Task: estimate the HSE result for a neutral Vac_O center (site 3 of 8) in Mo3Na2O16Te3 (C2) (24-atom cell).
Answer: mean outward shift of the defect site's first shell of neighbours 0.192 Å and largest shift of a host atom 1.465 Å

Q: What does GGA-PBEsol give for BrCsF2Sn (010) (Cm) (3.6 Å film)?
A: The surface energy is 0.1 J/m².

Task: estimate the optB88-vdW result for the (0001) surface of Pd3Se2 (R32) (5.2 Å film).
Answer: calculated band gap 0.0 eV

Task: estimate the MACE-MPA-0 (machine-learned potential) result for ordered AlAs0.8Sb0.2 (Imm2).
Answer: shear modulus (Hill average) 32.36 GPa, Young's modulus (Hill average) 84.79 GPa, Poisson's ratio (Hill average) 0.310, Vickers hardness (empirical estimate) 4.887 GPa, longitudinal speed of sound in a polycrystal 5.572 km/s and transverse speed of sound in a polycrystal 2.925 km/s

Q: What does r2SCAN+D3(BJ)-ATM give for a Sr_La center in orthorhombic perovskite GaLaO3 (1 in 8)?
A: The net spin moment of the cell is 0.999 μB and the largest spin moment on one atom is 0.055 μB.

Q: What does GGA-PBEsol give for C2NbTi (110) (P4/mmm) (4.4 Å film)?
A: The surface energy is 1.9 J/m².

Task: estimate the GGA-PBEsol result for ordered Rb0.8K0.2I (001) (I4/mmm) (18.1 Å film).
Answer: electron affinity 1.8 eV

Q: What does HSE give for a Ni_Ir center (next to 6 Ir, 4 Mg and 4 Zr) in Ir3MgZr2 (P4/mmm) (1 in 12)?
A: The density of states within about 0.4 eV of the Fermi level is 0.394 states/eV per atom.

Q: What does DFT-LDA give for ordered Sr0.5Ca0.5Y2O4 (Amm2) (remark: doubtful: it includes the strain energy of another functional's geometry)?
A: The energy of mixing from SrY2O4 and CaY2O4 in the Cmcm structure is 1.465 meV/atom.

Q: What does GGA-PBEsol give for a Sr_Rb center in CuF3Rb (Cmmm) (1 in 6)?
A: The density of states within about 0.4 eV of the Fermi level is 0.362 states/eV per atom.

Task: estimate the PET-OMat-S (machine-learned potential) result for a Fe_Co center in Co2Ga3Sr (Cmcm) (1 in 8) (remark: doubtful: it relaxed to a cell whose proportions differ from the given one's by over 8%).
Answer: substitution energy 0.3 eV

Task: estimate the r²SCAN result for Hf3N7Ti2Zr2 (001) (C2/m) (13.9 Å film).
Answer: surface energy 2.3 J/m²

Task: estimate the HISS result for Sr2LuNbO6 (P21/c).
Answer: calculated band gap 5.7 eV

Q: What does HSE give for Mo substituting for Ge (5-fold site) in Ru2Ge3 (P-4c2) (8.33% Mo)?
A: The calculated widest gap near the Fermi level is 0.314 eV, the calculated gap between filled and empty levels is 0.314 eV, the net spin moment of the cell is 2 μB and the largest spin moment on one atom is 1.211 μB.
Measurements on undoped Ru2Ge3 (tetragonal high-temperature phase, P-4c2) find a band gap of 0.34 eV (high-temperature phase, gap derived from resistivity, resistivity vs temperature).

Q: What does r2SCAN+D4 give for the (010) surface of CdZn2Se3 (Cc) (6.1 Å film)?
A: The calculated band gap is 2.2 eV.

Q: What does HSE give for Si4Ta3Zr2 (010) (P21/c) (6.8 Å film) (remark: doubtful: it includes the strain energy of another functional's geometry)?
A: The surface energy is 2.8 J/m².